DFT results

Task: estimate the SevenNet-0 (machine-learned potential) result for monoclinic IrCu$_{3}$ [C2/m] (remark: without LO-TO splitting).
Answer: highest Γ-point phonon frequency 237 cm⁻¹